First-principles data

Within DFT-LDA, AlBAsSb (space group Pmm2, orthorhombic) is found to have a density of states within about 0.2 eV of the Fermi level of 0.045 states/eV per atom.
gold (space group Fm-3m, cubic) (under biaxial strain of -1.5% in the (111) plane) was studied in r2SCAN+rVV10, where its density of states within about 0.2 eV of the Fermi level equals 0.268 states/eV per atom, its mean Fermi velocity equals 14.28 10⁵ m/s, its Drude plasma energy (mean over directions) equals 9.199 eV, its Drude plasma energy (in the basal plane) equals 9.251 eV, its Drude plasma energy (along c) equals 9.096 eV and its resistivity times mean free path, ρλ (mean over directions) equals 8.418 10⁻¹⁶ Ω m². Experimentally, unstrained Au (Fm-3m) has a plasma energy of 8.83 eV (optical constants), a plasma energy of 8.89 eV (Drude fit to optical data) and a plasma energy of 9 eV (approximate, Drude plasma energy).